polar orthorhombic (Pca21) Hf₀.₅Zr₀.₅O₂ with Mg on 6.25% of the cation sites and W on 6.25% of the cation sites, cell and ions relaxed to zero stress, single Hf₁₄Zr₁₄Mg₂W₂O₆₄ SQS cell; r²SCAN+rVV10; mean Born effective charge of Mg 2.36 e; mean Born effective charge of Hf 5.26 e; mean Born effective charge of Zr 5.34 e; mean Born effective charge of W 6.63 e; mean Born effective charge of O -2.60 e